r2SCAN predicts that tetragonal Mg₂RuPt₉ (P4/mmm) has an electronic density of states near the Fermi level (within about 0.4 eV) of 0.914 states/eV per atom.
r2SCAN gives Hf4Ag3PdCu4 (I4mm) an electronic density of states near the Fermi level (within about 0.4 eV) of 0.431 states/eV per atom, a Hill shear modulus of 41.53 GPa, a Young's modulus (Voigt–Reuss–Hill average) of 113.7 GPa, a max. Γ phonon freq. (computed cell) of 186.8 1/cm, an enthalpy of mixing ΔH_mix from the P4/mmm end members HfPdCu and HfAgCu of -7.137 meV/atom and a νH of 0.369.
PBEsol gives monoclinic Cu₅NiAl₆ (P2/m) (remark: doubtful) an electronic density of states near the Fermi level (within about 0.4 eV) of 0.240 states/eV per atom.
r²SCAN-L gives rhombohedral Ti₄Rh₃ (R3̄) an electronic density of states near the Fermi level (within about 0.4 eV) of 1.094 states/eV per atom.
r2SCAN predicts that Ba2AuGa3Ge4 (P-4m2) has an electronic density of states near the Fermi level (within about 0.4 eV) of 0.315 states/eV per atom.
PBEsol predicts that FeCoAl2 (P4/mmm) has an electronic density of states near the Fermi level (within about 0.4 eV) of 0.780 states/eV per atom, a spin polarisation in the vicinity of the Fermi level of -37.18 % and a max. atomic spin moment ms of 0.549 Bohr magnetons.
BEEF-vdW gives tetragonal Ti₃Ru₂ (P4/mmm) an electronic density of states near the Fermi level (within about 0.4 eV) of 0.624 states/eV per atom.
PBEsol predicts that the V_{Ge}⁰ defect (site 10 of 13) in monoclinic SnGe₁₃C₂ (Cm) (48-atom cell) has an electronic density of states near the Fermi level (within about 0.4 eV) of 0.181 states/eV per atom.